MgGa6Al (P4/mmm), neutral Mg vacancy, 32-atom cell, from the pure elements by MS0 (remark: doubtful: it includes the strain energy of another functional's geometry) => formation energy 0.72 eV
Al12W (Im-3, No. 204), Cu_Al defect, 1 out of 48 by HISS => density of states within about 0.4 eV of the Fermi level 0.288 states/eV per atom
Al3Ga4InP8 (Pm, No. 6) by r2SCAN => lattice constant a 6.755 Å, lattice constant b 7.803 Å, lattice constant c 6.760 Å
ZnAg3La4 (P4/mmm, No. 123), Au_Zn defect, 1 out of 4 by PBEsol => substitution energy -0.88 eV